DFT results

crystal; space group; case; method; remark; result
bare NiSi (010) substrate (Pnma axes, b < a, c); -; "surface Si atom (bonded to 4 Ni and Si, and to Al of the adsorbate; 0.1 Å above the adsorbate-free surface's top heavy atom; one of 2 alike) beside reacted AlMeCl2 (split into AlCl2 (on Ni and Si) and CH3 (on Si)), surface concentration Γ = 0.89 nm⁻²"; r²SCAN+rVV10; "the thin slab distorts; the surface is metastable, as it has a lower form; other products may be lower"; "length of the shortest silicon–nickel bond 2.33 Å; length of the longest silicon–nickel bond 2.47 Å; d(Si–Si) 2.44 Å; Si–Al bond length to the adsorbate 2.45 Å"
3-hexyne adsorbed on β-Si3N4(0001) with 6.0 NH2 and 6.0 NH per nm²; -; adsorbed as the whole molecule, 0.67 per square nanometre; HSE06-D3//r²SCAN+rVV10; not checked against measurements; adsorbate binding energy Eb (more negative = stronger binding) -0.57 eV
one Al-for-Si substitution 1.9 Å deep in NbSi2(10-12) with Si termination; -; -; r²SCAN+rVV10 on rescaled rev-vdW-DF2 geometries; the same calculation in rev-vdW-DF2 missed its lab check on pure metals; "substitution energy E_sub (Al on the Si site, elemental solid reference states) 0.57 eV; energy of segregation from the corresponding site 4.1 Å deep to this site (negative if favorable) 0.23 eV"
amorphous InGaO_x (In/Ga = 3/1); -; "In atom (with a share of the trapped electrons; neighbours O at 2.08, 2.12, 2.27 and 2.29 Å; nearest metal In at 3.04 Å; 1.71 Å from the defect) at an O vacancy (charge 0; the missing O was bonded to 3 In; nearest metals In at 1.7 Å, In at 2.0 Å, In at 2.1 Å, In at 3.7 Å and In at 3.7 Å)"; DFT-r2SCAN; "a learned potential made the glass; the structure isn't a minimum in HSE06; it may ionize in a larger cell"; change in atomic-sphere s occupancy Δns (same atom, with the defect minus without) 0.09
H2S adsorbed on the bare (111) surface of Ge in a (2×2) adatom plus rest-atom reconstruction; -; coverage 0.60 per nm², reacted: split into SH (on Ge) and H (on Ge), 1 S-H bond opened; ωB97M-V//r²SCAN+rVV10; "the same calculation in r2SCAN+rVV10 missed its lab check; other products may be lower"; reaction energy for chemisorption from the gas, with reaction at the surface (negative = exothermic) -2.13 eV
iridium (Ir); Fm-3m; open ledge with line direction [11-2] on the (111)-oriented surface, unreconstructed monolayer-high step modeled by a (354) vicinal slab with 10.8 Å terraces, at the Ir site having 10 neighbors within a radius of 3.25 Å; DFT-PBEsol; -; "z − z_bulk (z along the outward normal of the vicinal surface) 0.04 Å; average bond length change relative to bulk 0.0 %; centre of gravity of the occupied d states referenced to the Fermi energy -3.31 eV"
reaction Ru(acac)2(CO)2(g) + 6 H2O(g) → Ru(s) + 12 CO(g) + 13 H2(g); -; acac: acetylacetonate; CCSD(T) with measured sublimation enthalpies; -; enthalpy change of the reaction at 298 K 12.43 eV
H-terminated GaN(0001)-(2×2) with N adatoms; -; neutral S atom on N's site, 1.05 nm² simulation cell; r²SCAN+rVV10; the polar slab has an unscreened field; "Bader charge of the S atom (in the fourth atomic layer) -1.06 e; Bader charge of the S atom (in the sixth atomic layer) -1.06 e"
reaction HF + SiH(GeH3)2(SiH3) → SiF(GeH3)2(SiH3) + H2 in aqueous solution; -; pure water as a continuum only, non-dissociated solutes at 1 mol/L; ωB97M-V/SMD//B3LYP-D4; "checked against only a few measurements; the continuum hydrates HF too weakly"; "ΔG at 25 °C -69.4 kJ mol⁻¹; ΔE_rxn (electronic) -64.4 kJ mol⁻¹"
amorphous InGaZnO4 with an amorphous HfO2 overlayer; -; "O atom (bonded to 3 Hf at 2.09 to 2.22 Å and 1 Zn at 2.17 Å; 1.5 Å into the amorphous HfO2 from the interface) in a stack"; HSE06 ΔSCF; "atoms' shifts narrowly missed their lab check; one small model of the interface; the band offset between the layers probably has the wrong sign"; O 1s core-electron binding energy shift (ΔCEBE), with the a-InGaZnO4 interior average set to zero -0.31 eV
a bilayer of α-In2Se3-type Ga2Se3 (fourfold side down) in AbBcA CaAbC stacking; -; sites lettered from the bottom, anions in capitals; optB86b-vdW; "not checked against measurements; rough, as the gap is nearly or fully closed"; "VBM relative to the vacuum level above -6.141 eV; conduction band minimum relative to the top vacuum level -6.092 eV"
bare C54-TiSi2(001) versus amorphous SiO2 with 4.1 OH per nm²; -; "initial uptake of MoCl5 after the inhibitor (dimethylamino)trimethylsilane (100 Pa; a full layer wherever it stays), precursor at 10 Pa"; transition-state theory on r²SCAN+rVV10 (no better than guessing on published processes); "this method missed its lab check on sticking probabilities; first steps on ideal surfaces, not a film's selectivity; one patch of a glass that a learned potential made; the slab has a lower form; this approach missed its lab check on selectivity"; orders of magnitude in uptake-rate ratio, TiSi2(001) over SiO2, at 250 °C 16.2